Simulation summary

α-cristobalite SiO2(101) with 4.9 Si-H per nm², etch step (*O)3SiH + H2O(g) → (*O)2SiH(OH) + *OH (H2O breaking the Si-O back bond), 1.63 nm² cell
functional: r²SCAN+rVV10
Si-O distance at the transition state (a bond that the reaction forms): 1.83 Å
O-H distance at the transition state (a bond that the reaction forms): 1.13 Å
scissile O–H bond length in the transition structure: 1.30 angstrom
scissile Si–O bond length in the transition structure: 1.86 angstrom
lower bound on the magnitude of the TS imaginary frequency: 783 cm^-1